First-principles data

compound & symmetry & case & functional & result \\
\hline
HfTeS & #10 & temperature: 600, doping: 20 & a constant relaxation time in r2SCAN with spin-orbit coupling & Seebeck coefficient with 10²⁰ electrons per cm³ at 600 K from the bands alone -17 μV/K; Seebeck coefficient with 10²⁰ holes per cm³ at 600 K from the bands alone 13 μV/K \\
Y$_{2}$Al$_{2}$C$_{3}$ & #166 & temperature: 600, bands: hse06, doping: 20 & Boltzmann transport at a constant relaxation time (r2SCAN's bands fitted to HSE06's, with spin-orbit coupling) & Seebeck coefficient with 10²⁰ electrons per cm³ at 600 K from the bands alone -169 μV/K; conductivity mass with 10²⁰ electrons per cm³ at 600 K 0.28 mₑ; complexity factor with 10²⁰ electrons per cm³ at 600 K 4.7; peak power factor with electrons at 600 K for 10 fs 29.8 μW/(cm K²); peak power factor with electrons at 600 K for 10 fs along the best axis 39.5 μW/(cm K²); ratio of the best axis's peak power factor with electrons at 600 K to the worst axis's at that doping 3.8 \\
lutetium bismuthide & #187 & temperature: 600, bands: hse06, doping: 20 & Boltzmann transport at a constant relaxation time (r2SCAN's bands fitted to HSE06's, without spin-orbit coupling) & Seebeck coefficient with 10²⁰ electrons per cm³ at 600 K from the bands alone -18 μV/K; conductivity mass with 10²⁰ electrons per cm³ at 600 K 0.29 mₑ; complexity factor with 10²⁰ electrons per cm³ at 600 K 15.8; peak power factor with electrons at 600 K for 10 fs 85.0 μW/(cm K²); peak power factor with electrons at 600 K for 10 fs along the best axis 131.7 μW/(cm K²); ratio of the best axis's peak power factor with electrons at 600 K to the worst axis's at that doping 2.1 \\